Ir(C5H7O2)2 adsorbed on the (100) facet of Ir, acac: acetylacetonate by r²SCAN+rVV10//rev-vdW-DF2 (remark: the same calculation in rev-vdW-DF2 missed its lab check) → ΔE_form (ref. Ir(s), CH4(g), H2O(g), H2(g)) 8.96 eV
H* on Rh(211) precovered with 1.7 hfac/nm², 1.78 nm² cell, hfac: hexafluoroacetylacetonate by RPBE//rev-vdW-DF2 (remark: the same calculation in rev-vdW-DF2 missed its lab check on clean surfaces; the layer has a lower arrangement that the search missed; the search may have missed a lower arrangement of the layer) → E_f [reference species: H2(g)] -0.42 eV
SiF adsorbed on Si-terminated HfSi(210) (axes b < c < a) by RPBE//rev-vdW-DF2 (remark: the same calculation in rev-vdW-DF2 missed its lab check; some starts fell apart, so it may be short-lived) → ΔE_f (vs. HF(g), SiH4(g), H2(g)) -0.67 eV
Zr on Si's site near the interface of Hf0.5Zr0.5O2/SiO2 on Si(001), 0.6 Å into the amorphous Hf0.5Zr0.5O2 from interface 3, the second interface of SiO2 with Hf0.5Zr0.5O2, at a site bonded to 4 O, Fermi level at the VBM of Si, against hcp Zr and Si by r2SCAN meta-GGA (remark: one site in one model; not checked against measurements) → ΔH_f (q = 0) -0.60 eV
vacancy on the C site near the SiO2-on-4H-SiC(1-100) interface, 2.1 Å into the 4H-SiC from interface 2, at a site bonded to 4 Si, Fermi level at the VBM of 4H-SiC, against graphite by HSE06 hybrid DFT (remark: one site in one model; the defect moves or rebonds away from this site; not checked against measurements) → ΔH_f (q = +2) 0.76 eV, ΔH_f (q = +1) 2.43 eV
CHOH adsorbed on Al/Cu-terminated η2-CuAl(001) (axes b < c < a) by optB88-vdW//rev-vdW-DF2 (remark: the same calculation in rev-vdW-DF2 missed its lab check) → ΔE_f (vs. CH4(g), H2O(g), H2(g)) 1.22 eV
hafnium carbide (Fm-3m, cubic), neutral vacancy on the Hf sublattice by optB86b-vdW on r²SCAN geometries (remark: not checked against measurements; the vacancy reconstructs) → formation energy referenced to bulk Hf 9.04 eV
Al(CH3CH(CH2)CH3) adsorbed on Al/Cu-terminated θ-CuAl2(101) by rev-vdW-DF2 (remark: this method missed its lab check) → formation energy with Al(s), CH4(g) and H2(g) as reference states 1.98 eV
interstitial Cl near the interface of HfO2/SiO2 on Si(001) (model 2), 1.7 Å into the amorphous SiO2 from interface 4, the lower (001) face of Si against SiO2, bonded to 1 Si at charge +1, bonded to 1 Hf + 1 Si at charge -1, Fermi level at the VBM of Si, against Cl2 molecules by r2SCAN meta-GGA (remark: one site in one model; its depth differs with its charge; not checked against measurements) → ΔH_f (q = -1) -0.48 eV
adsorbed Ru(CH3CH(CH2)CH3)Cl3 on the aluminum/ruthenium-terminated (110) surface of RuAl by RPBE//rev-vdW-DF2 (remark: the same calculation in rev-vdW-DF2 missed its lab check) → ΔE_form (ref. Ru(s), CH4(g), HCl(g), H2(g)) 1.91 eV
IrF adsorbed on Si-terminated IrSi(011) (axes b < a < c) carrying 10.2 preadsorbed F per nm², 1.57 nm² cell by optB88-vdW//rev-vdW-DF2 (remark: the same calculation in rev-vdW-DF2 missed its lab check on clean surfaces; the surface itself rearranges; the layer rearranges into a lower form than its reference; the search may have missed a lower arrangement of the layer; may include a further rebuilding of the surface) → formation energy with Ir(s), HF(g) and H2(g) as reference states 2.30 eV, change in adsorption energy relative to the clean surface (positive = weaker binding) 1.84 eV
atomic N coadsorbed with acetylacetonate on Ru(0001) (acac preadsorbed at 2.5 per nm²), 1.59 nm² cell, acac: acetylacetonate by rev-vdW-DF2 (remark: this method missed its lab check on clean surfaces) → energy of formation from NH3(g) and H2(g) -0.21 eV
interstitial F in amorphous Ga-Zn-O with an Ga/Zn atomic ratio of 2/1, at a site where it rests at charge -1 as a fluoride ion, with F bonded to Ga at 2.05 Å, Zn at 2.05 Å, Fermi level at the conduction band minimum, against ½F2 by HSE06 hybrid DFT (remark: a learned potential made the glass; not checked against measurements; one site in one model; includes a lasting rearrangement of the glass) → charged-state formation energy (q = -1) -4.08 eV
CH3CCH2N(CH3)CH3/Ni2Al3(10-11) (Al-terminated) by RPBE//rev-vdW-DF2 (remark: the same calculation in rev-vdW-DF2 missed its lab check) → ΔE_f (vs. CH4(g), NH3(g), H2(g)) 5.04 eV
SiH2I adsorbed on Ni/Si-terminated NiSi(111) precovered with 1.9 Me-amd per nm², 1.54 nm² cell, Me-amd: N,N'-dimethylacetamidinate by r²SCAN+rVV10//rev-vdW-DF2 (remark: the same calculation in rev-vdW-DF2 missed its lab check on clean surfaces; the layer rearranges into a higher form than its reference, and a lower one may exist; the search may have missed a lower arrangement of the layer) → ΔE_f (vs. SiH4(g), HI(g), H2(g)) -1.99 eV
interstitial H defect near the a-SiO2/β-Ga2O3 interface with (-201) orientation, 5.9 Å into the amorphous SiO2 from interface 2, bonded to 1 O at charge +1, bonded to 1 Si at charge -1, Fermi level at the VBM of β-Ga2O3, against H2 molecules by HSE06 hybrid DFT (remark: one site in one model; its depth differs with its charge; not checked against measurements) → ΔH_f (q = +1) -2.80 eV
substitutional N_Si near the interface of SiO2 with an Si(001) substrate, 1.5 Å into the Si from interface 2, at a site bonded to 2 O + 2 Si, Fermi level at the VBM of Si, against N2 molecules and Si by HISS (remark: one site in one model; not checked against measurements) → ΔH_f (q = -2) 7.55 eV
SiHI2 adsorbed on (112)-oriented, Si-terminated tetragonal WSi2 after prior adsorption of 6.4 Br atoms/nm², 1.24 nm² cell by RPBE//rev-vdW-DF2 (remark: the same calculation in rev-vdW-DF2 missed its lab check on clean surfaces; the surface itself rearranges; the layer rearranges into a higher form than its reference, and a lower one may exist; the layer has a lower arrangement that the search missed) → ΔE_f (vs. HI(g), SiH4(g), H2(g)) 0.14 eV
SiHI2 adsorbed on Si-terminated NiSi2(111) precovered with 8.7 Cl per nm², 1.15 nm² cell by rev-vdW-DF2 (remark: this method missed its lab check on clean surfaces; the surface itself rearranges; an adsorbed state may be short-lived) → ΔE_f (vs. HI(g), SiH4(g), H2(g)) -0.63 eV, change in adsorption energy relative to the clean surface (positive = weaker binding) 1.84 eV
V_O near the m-ZrO2(001)/a-SiO2 interface, 6.2 Å into the amorphous SiO2 from interface 2, at a site bonded to 2 Si, Fermi level at the VBM of monoclinic ZrO2, against O2 molecules by r2SCAN meta-GGA (remark: one site in one model; not checked against measurements) → ΔH_f (q = 0) 5.76 eV
Al(CH3CH(CH2)CH3)(dmap) adsorbed on Al-terminated NiAl(100), dmap: 1-dimethylamino-2-propoxide by optB88-vdW//rev-vdW-DF2 (remark: the same calculation in rev-vdW-DF2 missed its lab check) → E_f [Al(s)/CH4(g)/H2O(g)/NH3(g)/H2(g) references] 2.99 eV
near-interfacial V_Si center in a Si4O5N2-on-Si(001) stack, 7.7 Å into the Si from interface 1, at a site bonded to 4 Si, Fermi level at the VBM of Si, against Si by r2SCAN meta-GGA (remark: one site in one model; not checked against measurements) → ΔH_f (q = +2) 4.18 eV, ΔH_f (q = -1) 4.26 eV, ΔH_f (q = -2) 5.08 eV
Ru(cyclo[CCHCHCHCH]) adsorbed on Ru/Si-terminated CsCl-type RuSi(110) precovered with 14.4 Si per nm², 0.97 nm² cell by rev-vdW-DF2 (remark: this method missed its lab check on clean surfaces; the surface itself rearranges; the layer rearranges into a higher form than its reference, and a lower one may exist; an adsorbed state may be short-lived) → formation energy with Ru(s), CH4(g) and H2(g) as reference states 5.27 eV, change in adsorption energy relative to the clean surface (positive = weaker binding) -0.98 eV